DFT results

## Mg2V3O8 [P63mc]
r2SCAN+U results
density: 3.99 g/cm3
energy relative to competing phases: 53 meV/atom

## Mo12CrSi23 [P1]
DFT (r2SCAN) results
largest local moment: 2.92 Bohr magnetons
saturation magnetization: 0.07 T
absolute value of the spin polarization at E_F: 38 %
E(lowest non-FM order) − E(FM): 6 meV per magnetic atom